{"formula": "the aqueous cleavage of the Si-Si bond of Si(OH)3-SiF3 (a cluster model of silicon) by HF2⁻", "case": "3 further explicit waters, etchant at 1 mol/L, associative path", "xc": "LC-ωPBE-D3(BJ)/SMD//B3LYP-D4", "remark": "this method missed its lab check", "reactant-complex free energy at 25 °C, referenced to the free reactants [kJ/mol]": 8.8, "Gibbs free energy of the first transition state (Si-F bond formation) relative to the separated reactants at 25 °C [kJ/mol]": 34.8, "Gibbs free energy at 25 °C of adduct intermediate Int1 referenced to the infinitely separated reactants [kJ/mol]": 4.0, "ΔG‡ of TS2 (Si–Si scission, 25 °C) measured from the separated reactants [kJ/mol]": 31.8, "ΔG(separated reactants → Int2) at 25 °C, with the bond cleaved and a new substituent on the central atom [kJ/mol]": 9.5, "ΔG of TS3 vs. separated reactants (Si-O bond forming, 2 H transfers, 25 °C) [kJ/mol]": 8.6}
{"formula": "wet etching of the Si-N bond in Si(OH)₂-NH of the ring cluster Si(OH)₂NH(SiH₂NH) (silicon nitride model) by HF and H₃O⁺", "case": "associative reaction path, 1 M etchant as a preformed complex, 3 added explicit waters", "xc": "ωB97M-V/SMD//B3LYP-D4", "remark": "this method missed its lab check", "reactant-complex free energy at 25 °C, referenced to the free reactants [kJ/mol]": -13.3}